Simulation summary

Calculations on OH on GaN(0001) where each top Ga atom carries either NH₂ (three in four) or NH₃ (one in four) (coverage 0.95 per nm², intact) with r2SCAN+rVV10 (remark: the slab has an unscreened polarization field; at best metastable, as a reacted form is lower in r2SCAN+rVV10) yield a shortest bond from adsorbate O to surface N of 2.28 Å, a shortest hydrogen bond (N-H···O, from the surface's H to the acceptor) of 1.80 Å and a largest change in O-H bond length on adsorption of -0.007 Å.